Calculated properties

Formula  Symmetry  System  Method  Remark  Result
K2HgGeSe4  I-42m  (100) surface, 15.9 Å film  r2SCAN+SOC  doubtful: it includes the strain energy of another functional's geometry  surface formation energy 0.23 J/m²
Hf2Cr3Mn  R-3m  Zr substituting for Hf, 1 in 8  DFT (PBEsol)  -  substitutional energy 0.20 eV
Ba2Pt4Cu5Au  Cmmm  -  r2SCAN meta-GGA  -  theoretical density 11.82 g/cm^3; avg. NN distance rNN 2.684 Å; unit-cell edge length a 5.423 Å; cell parameter along the b axis 9.777 Å; lattice parameter c 8.317 Å; mean nearest-neighbour (NN) distance of gold for a coordination number of 8 2.772 Å
cubic Cd4Al6O12S  I-43m, cubic  neutral O vacancy (V_O), relative to the pure elements, supercell of 46 atoms  HSE06 hybrid DFT  doubtful: it includes the strain energy of another functional's geometry  E_f 5.57 eV